First-principles data

crystal & space group & theory & electronic permittivity by r2SCAN & measured \\
\hline
Cs$_{2}$NdP$_{5}$O$_{15}$ & No. 9 & DFT-r2SCAN & 2.61 & - \\
Cu$_{3}$TaSe$_{2}$S$_{2}$ & No. 35 & DFT-r2SCAN & 6.22 & - \\
ThZnAsN & No. 166 & DFT-r2SCAN & 10.53 & - \\
BeCdGe$_{2}$P$_{4}$ & No. 82 & DFT-r2SCAN & 10.36 & - \\
CuMg$_{2}$AlSe$_{4}$ & No. 121 & DFT-r2SCAN & 5.40 & - \\
Ag$_{2}$BeSiS$_{4}$ & No. 82 & DFT-r2SCAN & 5.86 & - \\
AgIn2PSe2 & I-4m2 & DFT-r2SCAN & 9.07 & - \\
CaSc$_{2}$S$_{4}$ & No. 62 & DFT-r2SCAN & 6.78 & - \\
MgZn$_{2}$S$_{3}$ & No. 36 & DFT-r2SCAN & 4.77 & - \\
BaPbCl$_{2}$F$_{2}$ & No. 129 & DFT-r2SCAN & 3.52 & - \\
Au$_{4}$(SO$_{4}$)Te & No. 198 & DFT-r2SCAN & 10.52 & - \\
K4ZnBi2 & C2221 & DFT-r2SCAN & 6.43 & - \\
CuIn$_{3}$Sb$_{2}$Te$_{2}$ & No. 115 & DFT-r2SCAN & 14.88 & - \\
KNOF2 & Pnma & DFT-r2SCAN & 2.35 & - \\
AgIn$_{3}$P$_{2}$Te$_{2}$ & No. 115 & DFT-r2SCAN & 10.55 & - \\
half-Heusler LiMgBi & F-43m & DFT-r2SCAN & 9.83 & - \\
monazite-type lead chromate & - & DFT-r2SCAN & 4.85 & - \\
alpha-copper(I) tetrachloroaluminate & - & DFT-r2SCAN & 3.03 & - \\
beta-NaFeO2-type cadmium germanium nitride & - & DFT-r2SCAN & 6.10 & - \\
Sc$_{2}$O$_{2}$Se & No. 194 & DFT-r2SCAN & 6.43 & - \\
LiI (lithium iodide) & No. 194 & DFT-r2SCAN & 3.91 & LiI (phase not stated): electronic permittivity 3.8 (from n squared) \\
chalcopyrite copper gallium telluride & No. 122 & DFT-r2SCAN & 11.68 & electronic permittivity 8 (chalcopyrite, from refractive index squared) \\
BaSr$_{2}$O$_{3}$ & No. 164 & DFT-r2SCAN & 3.68 & - \\
tetragonal sodium tantalum oxide & No. 127 & DFT-r2SCAN & 4.73 & - \\